| crystal | system | method | remark | common logarithm of the net per-site reaction rate in s⁻¹ at 250 °C, competition from other reactions ignored | common logarithm of the net per-site reaction rate in s⁻¹ at 400 °C, competition from other reactions ignored | common logarithm of the net per-site reaction rate in s⁻¹ at 550 °C, competition from other reactions ignored |
|---|---|---|---|---|---|---|
| amorphous SiO₂ film surface with an areal OH density of 4.1/nm² | reaction O-[C4H12NSi]* + WCl5 → O-WCl4* + [C4H12NSi]Cl at a full inhibitor layer of bis(dimethylamino)dimethylsilane (bound by SiMe2(NMe2)2 + H* → SiC4H12N* + C2H7N; 2.1 per nm²), less one molecule per cell,, 1.45 nm² cell, gas at 10 Pa | transition-state theory on optB88-vdW//r²SCAN+rVV10 | not checked against measurements; one patch of a glass that a learned potential made; the reference layer relaxed to a lower form; the slab has a lower form; with estimated vibrations | -11.8 | -9.3 | -7.7 |